Computed values

## Lu2Fe2O3Se2 [I4/mmm]
PBEsol+DMFT results
computed E$_{gap}$: 1.55 eV

## ordered Zr$_{0.5}$Ti$_{0.5}$GeO$_4$ [I-4, No. 82], (001)-plane biaxial strain: +1.2%
mBJ results
computed E$_{gap}$: 3.50 eV

## ordered ZrS$_{0.5}$Te$_{1.5}$ [P-3m1, No. 164]
sX-LDA results
computed E$_{gap}$: 0.00 eV

## Na$_3$ClI$_2$ [Imm2, No. 44]
evGW@r2SCAN results
computed E$_{gap}$: 7.07 eV

## Ru$_2$Ir$_3$Ag$_3$ [Pmm2, No. 25], constrained to the Ru$_2$Co$_3$Ag$_3$ lattice
DFT-PBEsol results
computed E$_{gap}$: 0.00 eV

## tetragonal tungsten trioxide [P4/nmm, No. 129], +2.25% shear deformation between [100] and [001]
r2SCAN50 results
computed E$_{gap}$: 4.72 eV
lab value: unstrained WO3 (monoclinic): band gap 2.6 eV (approximate value)

## C$_7$H$_8$Cl$_2$O$_4$ [C2, No. 5], pressure: 2 GPa
r2SCAN0 results
computed E$_{gap}$: 6.30 eV

## thallium cadmium fluoride [Pm-3m, No. 221]
DFT-HSE06 results
remark: doubtful: two programs disagree under PBEsol
computed E$_{gap}$: 5.47 eV

## fluorine [I4/m, No. 87]
DFT (LDA) results
computed E$_{gap}$: 2.69 eV

## Cs$_2$CaZn$_2$S$_4$ [C2/m, No. 12], +1% strain applied along the [010] axis
DSH+SOC results
computed E$_{gap}$: 4.49 eV

## CaAg2SnS4 [I-42m]
DFT-HSE06 results
computed E$_{gap}$: 2.17 eV

## Pd$_6$CuAu [P2/m, No. 10]
N12 results
computed E$_{gap}$: 0.00 eV

## C6N6Se3 [P21/m]
HSE06+D3(BJ) results
computed E$_{gap}$: 0.94 eV

## beta-beryllium oxide, (001)-plane biaxial strain: +0.5%
GW (G₀W₀@PBEsol) results
computed E$_{gap}$: 9.86 eV
lab value: unstrained BeO (P63mc): band gap 10.5 eV (300 K, average over anisotropy)

## Ca$_2$GeS$_4$ [P2$_1$/m, No. 11], -1.2% strain applied along the [001] axis
DFT-HSE06 results
computed E$_{gap}$: 3.31 eV

## IrPt$_4$Ni$_3$Si$_4$ [Pm, No. 6]
vdW-DF-C09 results
computed E$_{gap}$: 0.00 eV

## Al$_4$NP$_2$Sb [Amm2, No. 38], +1.5% shear deformation between [010] and [001]
BEEF-vdW results
computed E$_{gap}$: 0.00 eV

## Re$_3$Pt [Pm-3m, No. 221], constrained to the Mn$_3$Pt lattice
PBEsol+SOC results
computed E$_{gap}$: 0.00 eV

## YLuTa$_2$N$_4$O$_2$ [Fmm2, No. 42]
DFT-HSE06 results
computed E$_{gap}$: 1.82 eV

## ZrCrSb [Pnma]
TM results
computed E$_{gap}$: 0.00 eV

## hexagonal diplatinum silicide, +4.5% shear deformation between [1-100] and [11-20]
DFT-HSE06 results
computed E$_{gap}$: 0.00 eV

## HfAlNbN3 [P-3m1], P-3m1 atomic arrangement with 33% mixed pairs
HSE12s results
computed E$_{gap}$: 0.00 eV

## ordered Al$_{0.25}$Ga$_{0.75}$P$_{0.5}$As$_{0.5}$ [R3m, No. 160]
B3LYP results
computed E$_{gap}$: 2.29 eV

## W2S3Se [R3m], -3.6% biaxial strain in the (0001) plane, other dimensions held
HSE06+D3(BJ) results
computed E$_{gap}$: 1.36 eV

## ordered In$_{0.5}$Ga$_{0.5}$S [P3m1, No. 156], constrained to the InGaSe$_2$ lattice
r2SCAN+D3(BJ) results
computed E$_{gap}$: 0.97 eV

## TiCu$_2$ [Cmcm, No. 63]
DFT-HSE06 results
computed E$_{gap}$: 0.00 eV

## GdAu$_2$Pb [Fm-3m, No. 225]
DFT-HSE06 results
computed E$_{gap}$: 0.00 eV

## Pb$_2$BiTaO$_6$ [C2/m, No. 12], (100)-plane biaxial strain: -3%
HSE06@PBE results
computed E$_{gap}$: 2.76 eV

## Ca2La2Pd2CuAg [Cm], at 0.5 GPa
DFT-HSE06 results
computed E$_{gap}$: 0.00 eV

## ordered YCuSe$_{0.75}$S$_{0.25}$Te [Pm, No. 6]
DFT-HSE06 results
computed E$_{gap}$: 1.98 eV

## TaNbPt [Fmmm, No. 69], constrained to the TaNbNi lattice
DFT-HSE06 results
computed E$_{gap}$: 0.00 eV

## Sb$_2$Au$_2$Sn [P3m1, No. 156]
DFT-HSE06 results
computed E$_{gap}$: 0.00 eV